Computed values

Within r2SCAN+D3(BJ), Sn2Cu2Ca (C2/m, No. 12) (-1.5% uniaxial strain along [001], other dimensions held) is found to have a calculated energy band gap of 0.00 eV. Within HSE, stannite SnZnAg2S4 (+1% biaxial strain in the (110) plane) is found to have a calculated energy band gap of 1.37 eV.